Simulation summary

formula  case  method  remark  isotropic ¹¹⁵In hyperfine coupling [MHz]  principal ¹¹⁵In hyperfine value (smallest in size) [MHz]  principal ¹¹⁵In hyperfine value (middle in size) [MHz]  principal ¹¹⁵In hyperfine value (largest in size) [MHz]
a-InGaZnO4 at a low density of 4.75 g/cm³  In atom (neighbours O at 2.06, 2.09, 2.11 and 2.12 Å; nearest metal Ga at 3.12 Å; 2.24 Å from the defect) at an O vacancy (charge +1; the missing O was bonded to 3 In; nearest metals In at 2.0 Å, In at 2.2 Å, In at 2.3 Å, Ga at 3.3 Å and Ga at 3.7 Å)  DFT (r2SCAN)  not checked against measurements; a learned potential made the glass; this method's Ga and In couplings were 30 to 70% too small in two measured radicals; the isotropic part lacks core polarization; this form is never the stable one in HSE06  461  447  449  488